Simulation summary

Compound  Symmetry  System  Theory  Remark  Defect formation enthalpy ΔH_f [eV]
Si3H  -  neutral vacant Si site (site 3 of 3) in a sheet, 32-atom supercell, H-rich conditions  RPBE  doubtful: it includes the strain energy of another functional's geometry  2.96
diamond (C)  -  neutral interstitial Li atom, 32-atom cell, chemical potentials of the pure elements  r²SCAN+D4  doubtful: it includes the strain energy of another functional's geometry  8.29
LiAlO2  P41212  neutral Li-on-Al antisite, 32-atom cell, from the pure elements  PET-OMat-S+D3(BJ) (machine-learned potential)  -  7.80
D023 ZrAl3  I4/mmm  neutral Zr vacancy, 40-atom cell, Al-rich  PBEsol  -  0.80
LaYAl2O6  R32  neutral vacant O site (5-fold site), 40-atom cell, chemical potentials of the pure elements  MACE-MPA-0+D3(BJ) (machine-learned potential)  -  6.70
Ge3Si3N8  R3  neutral Si on the Ge site, 28-atom cell, chemical potentials of the pure elements  PET-OMat-S+D3(BJ) (machine-learned potential)  -  -2.51
rock-salt PbSe  -  neutral vacant Pb site, 32-atom supercell, Pb-rich conditions  PBEsol  -  2.39
Na2SeO4  Fddd  neutral vacant Se site, 28-atom cell, chemical potentials of the pure elements  PBE  -  10.42
WMoS2Se2  P1  neutral vacant S site (site 3 of 4), 24-atom cell, chemical potentials of the pure elements  rev-vdW-DF2  doubtful: it includes the strain energy of another functional's geometry  3.48
9R Li  R-3m  neutral Li vacancy (site 1 of 2), 48-atom cell, chemical potentials of the pure elements  WC  doubtful: it includes the strain energy of another functional's geometry  0.61
ScCu3In2O6  C2/m  neutral Sc on the In site, 36-atom cell, chemical potentials of the pure elements  r2SCAN  doubtful: it includes the strain energy of another functional's geometry  -5.10
Ge2Si  Imma  neutral Li interstitial, 30-atom cell, Ge-rich  PET-OMat-S (machine-learned potential)  -  -0.06
Mo3ReS4Te4  Pm  neutral Te vacancy (site 2 of 4), 24-atom cell, from the pure elements  PET-OMAD-S (machine-learned potential)  doubtful: it includes the strain energy of another functional's geometry  1.53
WSeTe  P6_3mc  neutral vacant W site, 24-atom cell, chemical potentials of the pure elements  LAK  doubtful: it includes the strain energy of another functional's geometry  2.97
SnGe3Si2N8  Pm  neutral Sn on the Ge site (site 3 of 3), 28-atom cell, chemical potentials of the pure elements  PBE  doubtful: it includes the strain energy of another functional's geometry  1.90
Cu2InGaO4  P-3m1  neutral O vacancy (next to 1 Cu), 32-atom cell, from the pure elements  PBEsol  -  3.82
Sc6InN7  C2/m  neutral N vacancy (site 2 of 4), 28-atom cell, from the pure elements  LDA  doubtful: it includes the strain energy of another functional's geometry  3.12
chalcopyrite BeSiAs2  -  neutral vacant Si site, 32-atom cell, chemical potentials of the pure elements  LDA  doubtful: it includes the strain energy of another functional's geometry  2.55
Sc4Ir7Si6  Im-3m  neutral Sc vacancy, 34-atom cell, from the pure elements  r2SCAN  -  4.58
InGaAlN3  P3m1  neutral Al-on-Ga antisite (site 1 of 2), 36-atom cell, from the pure elements  SevenNet-l3i5+D3(BJ) (machine-learned potential)  -  -1.74
K2TaNbO6  Pm  neutral vacant K site, 30-atom cell, chemical potentials of the pure elements  r2SCAN  doubtful: it includes the strain energy of another functional's geometry  4.93
Sn4Ge3Si5  Cm  neutral Ge on the Si site (site 2 of 5), 36-atom cell, chemical potentials of the pure elements  PBEsol  -  -0.15
Pb4SSeTe2  Pmm2  neutral Pb vacancy (site 3 of 4), 32-atom cell, from the pure elements  PBE  doubtful: it includes the strain energy of another functional's geometry  2.07
Ta3NbO10  Amm2  neutral O vacancy (site 4 of 6), 28-atom cell, from the pure elements  PBEsol  doubtful: it includes the strain energy of another functional's geometry  5.37